Computed values

Formula, Symmetry, Method, V/N [Å³ per atom]
Ge3As4, No. 173, r2SCAN meta-GGA, 26.8